Simulation summary

crystal & case & functional & remark & segregation energy from a substitutional site in bulk TiSi2 (negative if bound) [eV] \\
\hline
substitutional Cl on a Si site at the C54 TiSi2(001)/N-terminated TiN(111) coincidence interface & substituting for Si 1.8 Å from the interface plane, one solute atom per 1.38 nm², matched at 7:19 surface cells, rotated by 4.2°, TiN strained by -3.1% and -3.6%, with a the shortest axis and c the longest & r2SCAN & not checked against measurements; an idealized interface, with no sites tried inside the TiN; may depend strongly on the coverage & -1.37 \\
boron substituted on a Si site at the CSL interface between C54-type TiSi2(001) and N-terminated wurtzite AlN(000-1) & substituting for Si 3.2 Å from the interface plane, one solute atom per 0.79 nm², matched at 4:9 surface cells, rotated by 0.1°, AlN strained by 2.5% and 1.9%, with a the shortest axis and c the longest & r2SCAN & not checked against measurements; an idealized interface, with no sites tried inside the AlN; a lower, rearranged form isn't counted & -0.96 \\